the aqueous cleavage of the Si-H bond of SiH(SiH3)2-H (a cluster model of silicon) by H3PO4, 3 further explicit waters, etchant at 1 mol/L, direct path with no adduct by B3LYP-D4/C-PCM (remark: this method missed its lab check) => Gibbs energy rise at 25 °C (between the two points that set ωB97M-V's barrier) 119.8 kJ/mol
the aqueous cleavage of the Si-O bond of Si(OSiH3)2(OH)-OSiH3 (a cluster model of SiO2) by water (helped by acetic acid), 3 further explicit waters, etchant at 1 mol/L, associative path by B3LYP-D4/C-PCM (remark: this method missed its lab check) => Gibbs energy rise at 25 °C (between the two points that set ωB97M-V's barrier) 86.9 kJ/mol
the aqueous oxidation of the Si-Si bond of Si(AsH2)(SiH3)(OH)-SiH3 (a cluster model of silicon with arsenic) by H2O2, 3 further explicit waters, etchant at 1 mol/L, multistep oxidation by B3LYP-D4/C-PCM (remark: this method missed its lab check) => Gibbs energy rise at 25 °C (between the two points that set ωB97M-V's barrier) 104.0 kJ/mol
aqueous cleavage of the Si-O bond of Si(OH)3-OC2H5 (a cluster model of deposited SiO2) by F⁻, extra explicit waters: 3, etchant: 1 M, mechanism: associative by B3LYP-D4/C-PCM (remark: this method missed its lab check) => Gibbs energy rise at 25 °C (between the two points that set ωB97M-V's barrier) 82.6 kJ/mol
aqueous oxidation of the Si-C bond of SiF3-CH3 (a cluster model of a low-k organosilicate) by HO2⁻, reactants plus 3 explicit H2O, etchant conc. 1 M, multistep oxidative route by B3LYP-D4/C-PCM (remark: this method missed its lab check; B3LYP-D4 and ωB97M-V disagree, so the saddle may be misplaced) => Gibbs energy rise at 25 °C (between the two points that set ωB97M-V's barrier) 102.8 kJ/mol
HF2⁻ attack on Zn(OH)(H2O)2–OSn(OH)3 with Zn–O bond rupture in water (molecular model of indium, gallium, zinc or tin oxides such as IGZO or ITO), 3 additional explicit waters, etchant concentration 1 mol/L, via initial coordination of the entering group to the metal by B3LYP-D4/C-PCM (remark: this method missed its lab check; the metal has fewer neighbors than in many solids, so may react far more easily than its film; the metal may hold too few waters; ωB97M-V's barriers on metals are below measured ones; forms with a further bridge, which can be much lower, were left out) => Gibbs energy rise at 25 °C (between the two points that set ωB97M-V's barrier) 38.9 kJ/mol
Ge-Ge cleavage by F⁻(aq) in SiGe modeled as the Ge(GeH3)(SiH3)(OH)-GeH3 cluster, 3 extra explicit H2O, [etchant] = 1 M, direct route, no adduct by B3LYP-D4/C-PCM (remark: this method missed its lab check; ωB97M-V's barriers for Ge and SiGe are far above those from measured etch rates) => Gibbs energy rise at 25 °C (between the two points that set ωB97M-V's barrier) 135.8 kJ/mol
the aqueous cleavage of the Zr-N bond of ZrF3-NHZr(OH)3 (a cluster model of the oxidised surface of a nitride of Zr) by F⁻, 3 further explicit waters, etchant at 1 mol/L, a path on which the metal first binds the new group by B3LYP-D4/C-PCM (remark: this method missed its lab check; the metal has fewer neighbors than in many solids, so may react far more easily than its film; the metal may hold too few waters; ωB97M-V's barriers on metals are below measured ones; forms with a further bridge, which can be much lower, were left out) => Gibbs energy rise at 25 °C (between the two points that set ωB97M-V's barrier) 80.6 kJ/mol
solution-phase oxidation by HO2⁻ of the Si–Si linkage in Si(SiH3)2(OH)–SiH3 (a cluster mimicking silicon, with water as solvent), without extra explicit H₂O, c(etchant) = 1 mol/L, stepwise oxidation route by B3LYP-D4/C-PCM (remark: this method missed its lab check; with so few waters the separated reactants lie too high, so the etchant seems too reactive) => Gibbs energy rise at 25 °C (between the two points that set ωB97M-V's barrier) 46.5 kJ/mol
cleavage of the Ge-H bond in GeH(GeH3)F-H (Ge cluster model) by aqueous HF2⁻, 3 extra explicit H2O, [etchant] = 1 M, direct route, no adduct by B3LYP-D4/C-PCM (remark: this method missed its lab check; ωB97M-V's barriers for Ge and SiGe are far above those from measured etch rates) => Gibbs energy rise at 25 °C (between the two points that set ωB97M-V's barrier) 132.1 kJ/mol
the aqueous cleavage of the Si-Cl bond of Si(OSiH3)(OH)2-Cl (a cluster model of SiO2 with leftover Cl) by water (helped by HF), 3 further explicit waters, etchant at 1 mol/L, associative path by B3LYP-D4/C-PCM (remark: this method missed its lab check) => Gibbs energy rise at 25 °C (between the two points that set ωB97M-V's barrier) 53.2 kJ/mol
water-induced Ge–H bond rupture in Ge(SiH3)F2–H, a cluster model for SiGe, in aqueous solution, neat H₂O, associative path, 3 added explicit H₂O by B3LYP-D4/C-PCM (remark: this method missed its lab check; ωB97M-V's barriers for Ge and SiGe are far above those from measured etch rates) => Gibbs energy rise at 25 °C (between the two points that set ωB97M-V's barrier) 119.9 kJ/mol
aqueous-phase germanium–silicon bond oxidation of GeH2(SiH3)-SiH3 (a model cluster for SiGe) with H2O2 as the oxidant and F⁻ present, 3 additional explicit water molecules, 1 M preassociated etchant, stepwise oxidation by B3LYP-D4/C-PCM (remark: this method missed its lab check; ωB97M-V's barriers for Ge and SiGe are far above those from measured etch rates) => Gibbs energy rise at 25 °C (between the two points that set ωB97M-V's barrier) 102.7 kJ/mol
wet-etch reaction in which HF2⁻(aq) splits the Si-Cl bond at a residual Cl site of SiO2 represented by the cluster Si(OSiH3)(OH)2-Cl, extra explicit waters: 3, etchant: 1 M, mechanism: associative by B3LYP-D4/C-PCM (remark: this method missed its lab check) => Gibbs energy rise at 25 °C (between the two points that set ωB97M-V's barrier) 40.2 kJ/mol
HF/H3PO4-induced Si–O scission in Si(OH)3-OSi(OH)3 (a cluster mimicking SiO2) in aqueous medium, 3 extra explicit H2O, [preassociated etchant] = 1 M, associative mechanism by B3LYP-D4/C-PCM (remark: this method missed its lab check) => Gibbs energy rise at 25 °C (between the two points that set ωB97M-V's barrier) 39.5 kJ/mol
aqueous cleavage of the Ge-Si bond of Ge(OSiH3)3-SiH3 (a cluster model of SiGe under its native oxide) by F⁻, extra explicit waters: 3, etchant: 1 M, mechanism: associative by B3LYP-D4/C-PCM (remark: this method missed its lab check; B3LYP-D4 and ωB97M-V disagree, so the saddle may be misplaced; ωB97M-V's barriers for Ge and SiGe are far above those from measured etch rates) => Gibbs energy rise at 25 °C (between the two points that set ωB97M-V's barrier) 192.6 kJ/mol
the aqueous cleavage of the Ge-Si bond of Ge(SiH3)(OH)2-SiH3 (a cluster model of SiGe) by HF2⁻, 4 further explicit waters, etchant at 1 mol/L, direct path with no adduct by B3LYP-D4/C-PCM (remark: this method missed its lab check; ωB97M-V's barriers for Ge and SiGe are far above those from measured etch rates) => Gibbs energy rise at 25 °C (between the two points that set ωB97M-V's barrier) 133.5 kJ/mol
the aqueous cleavage of the Ga-O bond of Ga(OH)2(H2O)-OGa(OH)2(H2O) (a cluster model of Ga2O3) by HF, 3 further explicit waters, etchant at 1 mol/L, a path on which the metal first binds the new group by B3LYP-D4/C-PCM (remark: this method missed its lab check; the metal has fewer neighbors than in many solids, so may react far more easily than its film; the metal may hold too few waters; ωB97M-V's barriers on metals are below measured ones; forms with a further bridge, which can be much lower, were left out) => Gibbs energy rise at 25 °C (between the two points that set ωB97M-V's barrier) 39.7 kJ/mol
Si–C bond-breaking reaction between H2O and the organosilicate low-k model compound Si(OH)F2-CH3 in the aqueous phase, neat H₂O, associative path, 3 added explicit H₂O by B3LYP-D4/C-PCM (remark: this method missed its lab check) => Gibbs energy rise at 25 °C (between the two points that set ωB97M-V's barrier) 173.2 kJ/mol
cleavage of the Si-N bond in Si(NH2)2(OH)-NHSiH3 (a Si3N4 model cluster) by aqueous F⁻, extra explicit waters: 3, etchant: 1 M, mechanism: associative by B3LYP-D4/C-PCM (remark: this method missed its lab check; ωB97M-V's Si-N barriers are far below those from measured etch rates) => Gibbs energy rise at 25 °C (between the two points that set ωB97M-V's barrier) 85.8 kJ/mol
aqueous cleavage of the Si-N bond of Si(OH)3-NH2 (a cluster model of silicon nitride) by water (helped by NH4⁺), extra explicit waters: 3, etchant: 1 M, mechanism: associative by B3LYP-D4/C-PCM (remark: this method missed its lab check; ωB97M-V's Si-N barriers are far below those from measured etch rates) => Gibbs energy rise at 25 °C (between the two points that set ωB97M-V's barrier) 39.7 kJ/mol
the aqueous cleavage of the Si-N bond of SiF3-N(SiH3)2 (a cluster model of silicon nitride) by water (helped by ethylenediamine), 3 further explicit waters, etchant at 1 mol/L, associative path by B3LYP-D4/C-PCM (remark: this method missed its lab check; ωB97M-V's Si-N barriers are far below those from measured etch rates) => Gibbs energy rise at 25 °C (between the two points that set ωB97M-V's barrier) 49.1 kJ/mol
OH⁻ attack on a Sc(OH)2(H2O)-NHSc(OH)2(H2O) cluster representing ScN with Sc–N bond rupture in aqueous medium, hydrolysis in 1 M etchant with 3 extra explicit solvent waters by B3LYP-D4/C-PCM (remark: this method missed its lab check; the metal has fewer neighbors than in many solids, so may react far more easily than its film; the metal may hold too few waters; ωB97M-V's barriers on metals are below measured ones; forms with a further bridge, which can be much lower, were left out) => Gibbs energy rise at 25 °C (between the two points that set ωB97M-V's barrier) 38.7 kJ/mol
the aqueous cleavage of the Si-N bond of Si(NHSiH3)3-NH2 (a cluster model of silicon nitride) by F⁻ with NH4⁺, 3 further explicit waters, etchant at 1 mol/L, its parts already together, associative path by B3LYP-D4/C-PCM (remark: this method missed its lab check; ωB97M-V's Si-N barriers are far below those from measured etch rates) => Gibbs energy rise at 25 °C (between the two points that set ωB97M-V's barrier) 61.3 kJ/mol